DFT results

crystal, system, functional, remark, isotropic hyperfine coupling constant of ¹⁷⁷Hf [MHz], axial part (A∥ − A_iso)/2 of the ¹⁷⁷Hf hyperfine tensor [MHz]
monoclinic HfO₂, "Hᵢ-Nb_{Hf}, charge +1, spin 1/2, about C1 symmetry, nucleus: Hf with 7 O at 2.04 to 2.24 Å, 3.38 Å from the atom with the most spin", HSE06, hardly checked against measurements for such a metal; the isotropic part lacks core polarization, 18.4, -0.46